When NaSr3PtO6 (space group R-3c) is calculated with DFT (r2SCAN), the spin-wave stiffness constant D is 407 meV Å² and the exchange stiffness A is 1.0 pJ/m.

We ran DFT (r2SCAN) on tetragonal Nb2VCo9 (space group No. 123) and found that its spin-wave stiffness constant D is 562 meV Å² and its exchange stiffness A is 8.8 pJ/m.

When SrScIrO6 (space group P312) is calculated with DFT (r2SCAN), the spin-wave stiffness constant D is 210 meV Å² and the exchange stiffness A is 1.3 pJ/m.

We ran DFT (r2SCAN) on TlMnTc2O8 (space group C2/m) and found that its spin-wave stiffness constant D is 70 meV Å² and its exchange stiffness A is 0.55 pJ/m.

We ran DFT (r2SCAN) on cubic CaAg3Rh4O12 (space group No. 204) and found that its spin-wave stiffness constant D is 196 meV Å² and its exchange stiffness A is 0.32 pJ/m.

When cubic Mn2Rh2O7 (space group No. 227) is calculated with DFT (r2SCAN), the spin-wave stiffness constant D is 517 meV Å² and the exchange stiffness A is 11 pJ/m.

When V3Cr2Ga3 (space group Imm2) is calculated with DFT (r2SCAN), the spin-wave stiffness constant D is 3520 meV Å² and the exchange stiffness A is 29 pJ/m.

We ran r2SCAN+U on orthorhombic vanadium(III) oxyfluoride (space group No. 62) and found that its spin-wave stiffness constant D is 11 meV Å² and its exchange stiffness A is 0.28 pJ/m.

We ran DFT (r2SCAN) on Rb2NaMnBr6 (space group Fm-3m) and found that its spin-wave stiffness constant D is 300 meV Å² and its exchange stiffness A is 1.6 pJ/m.

We ran DFT (r2SCAN) on Sr2NiFeO6 (space group Fm-3m) and found that its spin-wave stiffness constant D is 647 meV Å² and its exchange stiffness A is 11 pJ/m.

We ran DFT (r2SCAN) on monoclinic NaV2Cl8 (space group No. 12) and found that its spin-wave stiffness constant D is 114 meV Å² and its exchange stiffness A is 0.44 pJ/m.

We ran DFT (r2SCAN) on hexagonal YSc5Ga3 (space group No. 193) and found that its spin-wave stiffness constant D is 309 meV Å² and its exchange stiffness A is 1.7 pJ/m.